Task: estimate the PBEsol result for MgCdZn4O6 in P2/m (-1.6% biaxial strain in the (001) plane).
Answer: volume per atom 10.1 Å3/atom

Q: What does Stillinger-Weber (force field) give for Cd₄Zn₂SeTe₅ in #25 (+2.4% biaxial strain in the (010) plane)?
A: The energy relative to the unstrained structure is 9.400 meV atom⁻¹ and the mean in-plane stress (negative in compression) is 1.983 GPa.

Task: estimate the PBE result for SnCrS₄ in #65.
Answer: formation energy from the elements -0.27 eV per atom

Q: What does PBE give for Hf2ZrSe6 in P-3m1 (remark: doubtful)?
A: The electronic density of states near the Fermi level (within about 0.2 eV) is 0.332 states/eV per atom.

Q: What does LDA give for VCuNaN₂ in #115 (remark: doubtful: it includes the strain energy of another functional's geometry)?
A: The formation energy from the elements is -0.52 eV per atom.

Q: What does HSE06@PBE give for CsMgBr3 in P63/mmc (on the lattice of CsCdBr3)?
A: The calculated minimum direct band gap is 5.269 eV.

Task: estimate the PBE result for PdCuAl2 in P-3m1 (on the lattice of AuCuAl2).
Answer: lowest zone-center optical phonon frequency (negative if imaginary) 121.9 1/cm

Q: What does PET-OMAD-S (machine-learned potential) give for Ni₂Ge in #194 (+1% uniaxial strain along [0001])?
A: The energy relative to the unstrained structure is 0.803 meV atom⁻¹ and the uniaxial stress (+ tensile, − compressive) is 2.235 GPa.

Q: What does r2SCAN give for WTiNb₂O₈ in #8?
A: The volume per atom is 12.7 Å3/atom.

Task: estimate the rev-vdW-DF2 result for Ga₂InAs₃ in #44 (+1% biaxial strain in the (010) plane).
Answer: volume per atom 26.0 Å3/atom

Task: estimate the r2SCAN+D4 result for BiSbSTe₂ in #160 (+1% biaxial strain in the (0001) plane).
Answer: average electron effective mass 0.27 m_0

Task: estimate the PBEsol result for PtRh in #166 (-4.5% biaxial strain in the (10-10) plane, other dimensions held).
Answer: mean nearest-neighbour distance 2.602 Å, minimum distance from Pt to its nearest neighbors 2.602 Å and longest Pt–neighbour distance in the first coordination sphere 2.695 Å